* Ge5S2SeTe2 (C2/m): r2SCAN (remark: doubtful: the gap is so narrow that the bands may be inverted) CBM effective mass 0.08 m0
* C$_{6}$H$_{2}$Cl$_{2}$N$_{2}$O (P2$_{1}$2$_{1}$2$_{1}$, No. 19), on the lattice of C6H2Br2N2O: r²SCAN+rVV10 CBM effective mass 4.64 m0
* HgMg$_{4}$Se$_{2}$Te$_{3}$ (R3m, No. 160), +0.8% uniaxial strain along [11-20]: PBEsol CBM effective mass 0.11 m0
* Cs2CaSnO4 (P2/m): r2SCAN CBM effective mass 0.34 m0